{"compound": "rhodium cobalt nitride (RhCo3N)", "space_group": "Pm-3m, cubic", "system": "neutral N-site vacancy, supercell size: 40 atoms", "method": "r2SCAN meta-GGA", "density of states N(E) averaged over approximately EF ± 0.4 eV [states/eV per atom]": 0.829, "spin polarization near EF [%]": -79.51, "largest atomic spin magnetic moment [μ_B]": 2.055}
{"compound": "NbMo2SSe5", "space_group": "Cm, monoclinic", "method": "rev-vdW-DF2", "E_f [eV/atom]": -0.80}
{"compound": "cadmium zinc sulfide (CdZn2S3)", "space_group": "Imm2, orthorhombic", "system": "(100) surface, 3.9 Å thick film", "method": "DFT (PBEsol)", "surface energy γ [J m-2]": 0.39}
{"compound": "YbCoIn5 intermetallic", "space_group": "P4/mmm, tetragonal", "system": "neutral Co self-interstitial, supercell size: 28 atoms, reference: pure elements", "method": "r2SCAN meta-GGA", "formation energy E_f [eV]": 1.28}